## InGaZnO4 (space group P2/m), vacancy of O, Ga and Zn ordered in rows, charge +2, on the O site with 1 Ga at 1.94 Å and 3 In at 2.21 to 2.23 Å, atom: O with 2 Ga at 1.89 to 1.90 Å and 2 Zn at 2.06 Å, 4.1 Å from the defect
HSE06 ΔSCF on r2SCAN geometries results
remark: such values missed their lab check
O 1s core-level shift relative to the same site in the perfect crystal: 1.55 eV
O 1s core-level shift with respect to the site-averaged pristine bulk value: 1.62 eV

## amorphous Al2O3 with 7.2 OH per nm², O atom (in a molecule with no bond to the surface; bonded to C; accepting an H bond from O) of intact adsorbed CF3COOH, coverage 0.90 per nm²
PBEsol ΔSCF on r2SCAN+rVV10 geometries results
remark: not checked against measurements; one small patch, and a learned potential made the glass; the surface is metastable, as it has a lower form; at best metastable, as a reacted form is lower
O 1s binding energy shift relative to O bonded to C in gas-phase CF₃COOH: -1.76 eV

## amorphous Ga-Zn-O with Ga:Zn = 5:1, hydroxyl's O at interstitial H (charge -1; with two electrons trapped on metals)
HSE06 ΔSCF on r2SCAN geometries results
remark: a learned potential made the glass; without the cell's charged background, about 0.2 eV higher per unit of positive charge; some sites may ionize in a larger cell; some sites include a lasting rearrangement of the glass; most sites are probably less stable than at charge +1
avg. ΔBE(O 1s) (8 sites, vs. mean O BE of the defect-free film): 0.96 eV
O 1s chemical shift with respect to the average O 1s binding energy in the defect-free film, lowest of 8 sites: -0.17 eV
O 1s BE shift vs. the defect-free film's O mean (highest of 8 sites): 1.72 eV
mean O 1s binding energy of the 4 sites bound to 2 Ga minus that of all O atoms in the defect-free film: 1.30 eV
average O 1s binding energy of the 3 sites bonded to 1 Ga and 1 Zn minus the average for O in the defect-free film: 0.26 eV

## a-HfO₂/a-InGaZnO₄ stack, O atom (bonded to 1 O at 1.48 Å and 3 Hf at 2.18 to 2.66 Å; 5.3 Å from the defect's centre; 4.0 Å into the amorphous HfO2 from the interface) at an O vacancy with added 2 F (charge +2; 0.9 Å into the amorphous HfO2 from the interface) in a stack
HSE06 ΔSCF results
remark: atoms' shifts narrowly missed their lab check; one small model of the interface; includes a wider rearrangement of the stack; atoms move off their sites; the band offset between the layers probably has the wrong sign
O 1s core-electron binding energy shift (ΔCEBE), zeroed at the interior average of the amorphous InGaZnO₄ film without the defect: 1.93 eV

## amorphous HfO2 on amorphous SiO2 (model 2), O atom (bonded to 3 Hf at 1.99 to 2.12 Å; 1.2 Å into the amorphous HfO2 from the interface) in a stack
r2SCAN ΔSCF on HSE06 geometries results
remark: atoms' shifts narrowly missed their lab check; one small model of the interface
O 1s CLS vs. mean BE inside a-HfO₂: 0.08 eV

## quartz (silica) (space group P3₂21, #154), S–O complex (S_O–Oᵢ), charge 0, atom: O with 1 Si at 1.63 Å and 1 S at 1.69 Å, 1.7 Å from the defect
r2SCAN ΔSCF results
remark: such values missed their lab check
O 1s core-level binding energy shift from the defect-free crystal: -0.06 eV
initial-state O 1s binding-energy shift with respect to the pristine crystal: 0.58 eV
ΔEB(O 1s) due to final-state effects (vs. the pristine host): -0.64 eV

## bare RuAl(110), O atom (bonded to C) of intact adsorbed CO, coverage 1.00 per nm²
r2SCAN ΔSCF on r2SCAN+rVV10 geometries results
remark: not checked against measurements
O 1s binding energy plus the adsorbate-free surface's work function minus the 1s binding energy of O bonded to C in gaseous CO: -6.17 eV
initial-state O 1s chemical shift referenced to C-bonded O in the free CO molecule, after adding the surface's pre-adsorption work function: -1.37 eV
electronic relaxation part of the work-function-corrected oxygen 1s XPS shift vs. O attached to C in CO vapour (Φ of the adsorbate-free surface added): -4.80 eV

## Al₂O₃/Si(001), O atom (bonded to 2 Si at 1.72 to 1.73 Å and 1 Al at 1.97 Å; 0.2 Å into the amorphous Al2O3 from the interface) in a stack
HSE06 ΔSCF results
remark: atoms' shifts narrowly missed their lab check; one small model of the interface
O 1s CLS vs. mean BE inside a-Al₂O₃: 0.73 eV

## amorphous In-Ga-Zn-O (In:Ga:Zn = 1:2:1), O atom (neighbours Ga at 1.92 Å (which has 4 O), Zn at 1.99 Å (4 O), Ga at 2.06 Å (3 O), In at 2.39 Å (6 O); 3.6 Å from the defect) at an O vacancy (charge 0; the missing O was bonded to 3 Ga; nearest metals Ga at 1.6 Å, Ga at 1.8 Å, Ga at 2.4 Å, Zn at 2.7 Å and Ga at 3.5 Å)
LAK ΔSCF on r2SCAN geometries results
remark: not checked against measurements; a learned potential made the glass
O 1s core-level binding energy shift relative to the O average in the defect-free film: 0.60 eV

## adsorbate-free Ir(111), O atom (in C4MoO4; bonded to C; O-C 1.14 Å; one of 2 alike) of reacted Mo(CO)6 (split into C4MoO4 (on Ir) and 2 × CO (on Ir)), surface concentration Γ = 0.98 nm⁻²
PBEsol ΔSCF on r2SCAN+rVV10 geometries results
remark: not checked against measurements; other products may be lower
core-level shift (CLS) of O 1s, after addition of the surface's pre-adsorption work function, with respect to O bound to C in the free hexacarbonylmolybdenum(0) molecule: -2.15 eV

## bare Ru(0001), O atom (in CO; bonded to C) of the adsorbed product of the step Ru(dmbd)(CO)3 → Ru(dmbd)(CO)2* + CO* (dmbd = 2,3-dimethylbutadiene), coverage 0.99 per nm²
RPBE ΔSCF on r2SCAN+rVV10 geometries results
remark: not checked against measurements; the product may have lower forms
O 1s binding energy plus the adsorbate-free surface's work function, minus the 1s binding energy of O bonded to C in gas-phase Ru(dmbd)(CO)₃: -3.83 eV

## SiO2 on Si(110), O atom (bonded to 2 Si at 1.61 to 1.65 Å with an angle of 135°; 3.3 Å from the defect's centre; 0.5 Å into the amorphous SiO2 from the interface) at a Si dangling bond (backed by three Si, a centre of the Pb family) (charge 0; spin moment 1 μB; 1.0 Å into the Si from the interface) in a stack
r2SCAN ΔSCF on HSE06 geometries results
remark: atoms' shifts narrowly missed their lab check; one small model of the interface; the mean of any spin-split line
O 1s chemical shift relative to the same atom in the absence of the defect: -0.01 eV